| Compound | Space group | Case | Functional | Remark | Change in the relaxed work of separation per H atom (its segregation energy from the crystal to the new surface, negative if it embrittles) [eV] | Relative change in the relaxed work of separation (from the pure crystal's) [%] | Relaxed work of separation (both faces together) [J/m²] |
|---|---|---|---|---|---|---|---|
| Al2O3 | R-3c | brittle cleavage on a (01-12) plane containing an interstitial hydrogen layer, corundum-type structure, 2.05 H per nm² or 1 per 2 primitive cells of the plane, neutral cell, cut between atomic planes 1.35 Å apart, with O outermost on both sides | r2SCAN+rVV10 on r2SCAN geometries | not checked against measurements; may depend on the slab's thickness | -2.08 | -15.6 | 3.71 |
| Ga2O3 | C2/m | brittle cleavage on a (100) plane containing an interstitial hydrogen layer, β-Ga2O3-type, lattice b < c < a, β = 104°, H at 11.29/nm² or 2 per primitive surface cell, charge-neutral, 1.83 Å gap at the cut, O-terminated top and bottom | r2SCAN | not checked against measurements; the guests' form in the crystal is probably only metastable | -0.92 | -121.8 | -0.299 |
| GaN | P63mc | cleavage through a sheet of interstitial H in the (10-10) plane, wurtzite structure, 3.02 H per nm² or 1 per 2 primitive cells of the plane, neutral cell, cut between atomic planes 1.84 Å apart, with Ga and N outermost on both sides | HSE06 on r2SCAN geometries | not checked against measurements | -3.65 | -49.2 | 1.821 |